Compound & Symmetry & Case & Theory & Remark & Result \\
\hline
Mo1 Se2 Te2 W1 & #156 & - & GW (G₀W₀@PBEsol) & - & calculated band gap 1.04 eV \\
Bi2 S1 Te2 & - & freestanding sheet, parallel bilayer, Te-on-Te stacking & HSE06@PBE & - & E$_{vac}$ − E$_{VBM}$ 5.54 eV \\
Au2 Cu1 In3 Pd1 Sn1 & #25 & SL with (m, n) = (1, 1) & DFT (PBE) & - & atomic volume 20.4 Å³/atom \\
B2 C1 Te1 & - & freestanding sheet, two monolayers stacked with a 180° twist, boron above boron & rev-vdW-DF2 & doubtful & work function Φ 3.40 eV \\
AgPd & Pmmn & 2 + 2 superlattice & DFT (PBE) & doubtful & DOS near E$_F$ (about ±0.4 eV) 0.595 states/eV per atom \\
TiNbCu2Al4 & P-4m2 & - & PET-OMAD-S (machine-learned potential) & - & modulus of rigidity (Hill average) 54.26 GPa; VRH Young's modulus 142.7 GPa; elastic constant C$_{11}$ 178.2 GPa; elastic constant C$_{12}$ 123.3 GPa; elastic constant C$_{13}$ 81.63 GPa; elastic constant C$_{33}$ 226.0 GPa \\
InSe & - & sheet, two layers, turned 180°, Se over a hollow & optB86b-vdW & - & electron affinity (EA) 4.84 eV \\
Mo1 N4 W1 Zr2 & #187 & SL with (m, n) = (1, 1) & PET-MAD-S 1.6 (machine-learned potential) & - & bulk modulus B 228 GPa \\
Mo4 Nb1 Ta1 Ti2 & #11 & SL with (m, n) = (2, 2) & DFT (LDA) & - & DOS near E$_F$ (about ±0.4 eV) 1.036 states/eV per atom \\
Al1 In1 Mn1 Ni1 & #99 & SL with (m, n) = (1, 1) & DFT (PBE) & - & net magnetization 0.66 μ_B/atom \\
C2 N1 P1 Ta2 Zr2 & #123 & SL with (m, n) = (1, 1) & MACE-MPA-0 (machine-learned potential) & - & modulus of rigidity (Hill average) 127.0 GPa; VRH Young's modulus 323.5 GPa; elastic constant C$_{11}$ 374.1 GPa; elastic constant C$_{12}$ 214.4 GPa; elastic constant C$_{13}$ 101.0 GPa; elastic constant C$_{33}$ 563.8 GPa \\
MgZnSe2 & Pmc21 & 1 + 1 superlattice & BLYP+D3 & - & average electron effective mass 0.15 m_0 \\